DFT results

| crystal | space group | system | method | incompressibility [GPa] |
|---|---|---|---|---|
| AuScO$_2$ | R$\bar{3}$m | in the unit cell of AgScO$_2$ | DFT-r2SCAN | 147 |